Computed values

the K2Ta3Cl9 (010) surface (C2/m) was studied in r2SCAN, where its surface energy equals 0.1 J m⁻². Within r2SCAN, the (310) surface of Ti3MoN4 (Pm-3m) is found to have a surface energy of 1.7 J m⁻². Within r2SCAN+rVV10, the (011) surface of AuSe4S2Br2 (P-1) (remark: perhaps lowered by a distortion) is found to have a surface energy of 0.2 J m⁻². The (101) surface of Na3CuO2 (P42/mnm) was studied in r2SCAN, where its surface energy equals 0.5 J m⁻². the Cu2TeSe2 (112) surface (C2/m) was studied in r2SCAN+rVV10 (remark: perhaps lowered by a distortion), where its surface energy equals 0.1 J m⁻². Within r2SCAN, the BaMg5Al2 (130) surface (Immm) is found to have a surface energy of 0.8 J m⁻². the Hf3P (101) surface (P42/n) was studied in r2SCAN, where its surface energy equals 2.1 J m⁻². Within r2SCAN, the Be2SnSiP4 (123) surface (I-4) (remark: may be polar) is found to have a surface energy of 1.2 J m⁻². the Ba4Pt3O9 (02-1) surface (P1) was studied in r2SCAN, where its surface energy equals 0.7 J m⁻². the Y2MgSe4 spinel (100) surface was studied in r2SCAN, where its surface energy equals 0.6 J m⁻². the orthorhombic Ni3Sn2 (302) surface (ISPIN = 1) was studied in r2SCAN, where its surface energy equals 1.4 J m⁻². the Mn3WO6 (12-32) surface (R-3) was studied in r2SCAN+U, where its surface energy equals 0.9 J m⁻². Within r2SCAN+rVV10, the GaC3NH12 (05-51) surface (R3m) is found to have a surface energy of 0.1 J m⁻². Within r2SCAN, the (012) surface of Ti2Si3 (Fmmm) is found to have a surface energy of 1.6 J m⁻². Within r2SCAN, the Sn2Sb2Se5 (100) surface (Pnma) is found to have a surface energy of 0.1 J m⁻². Within r2SCAN, the (10-10) surface of beta-Nb2C (P-31m) is found to have a surface energy of 3.1 J m⁻². Within r2SCAN+rVV10, the K2MgSnTe4 (110) surface (I-42m) (remark: may be polar) is found to have a surface energy of 0.7 J m⁻². Within r2SCAN, the Sr2TmTaO6 (11-1) surface (P21/c) is found to have a surface energy of 1.3 J m⁻². Within r2SCAN+rVV10, the CuSn2Sb3 (001) surface (Cc) is found to have a surface energy of 0.6 J m⁻². Within r2SCAN+rVV10, the Sr2ZnSbP (11-21) surface (P-6m2) is found to have a surface energy of 0.3 J m⁻². A (100)-oriented surface of sodium trihydrogen selenite (NaH3Se2O6) (P21/c) was studied in r2SCAN+rVV10, where its surface energy equals 0.2 J m⁻². The (221) surface of Y3CoO6 (Cmc21) was studied in r2SCAN (remark: may be polar), where its surface energy equals 1.1 J m⁻². Within r2SCAN+rVV10, the LiHf3Se6 (0001) surface (P-3m1) is found to have a surface energy of 0.2 J m⁻². The (160) surface of Y2Pt8B (Amm2) was studied in r2SCAN, where its surface energy equals 1.6 J m⁻². the Rb4TeO5 (101) surface (I4) was studied in r2SCAN (remark: perhaps lowered by a distortion), where its surface energy equals 0.3 J m⁻². the AgCuHgSnTe4 (312) surface (I-4) was studied in r2SCAN, where its surface energy equals 0.3 J m⁻². Within r2SCAN, the zinc-blende copper(I) bromide (211) surface is found to have a surface energy of 0.1 J m⁻². Within r2SCAN+rVV10, the HfTeO5 (001) surface (C2/c) is found to have a surface energy of 1.4 J m⁻². Within r2SCAN, the SrPtZn (201) surface (Pnma) is found to have a surface energy of 0.8 J m⁻². the GaNb3O9 (110) surface (Pmc21) was studied in r2SCAN, where its surface energy equals 0.9 J m⁻². Within r2SCAN, the TmNiGe (201) surface (Pnma) (ISPIN = 1) is found to have a surface energy of 1.6 J m⁻². Within r2SCAN, a (10-10)-oriented surface of barium tetragermanate (BaGe4O9) (P321) is found to have a surface energy of 1.2 J m⁻².